First-principles data

Within r2SCAN+rVV10, K₂MgBr₃F [No. 71] is found to have an E_form of -2.3 eV/atom.